First-principles data

[DFT-HSE06] barium strontium magnesium phosphide (BaSrMgP2) in Cm (remark: doubtful: it includes the strain energy of another functional's geometry): mixing enthalpy with respect to Cmc21 Ba2MgP2 and Cmc21 Sr2MgP2 = 8.714 meV atom⁻¹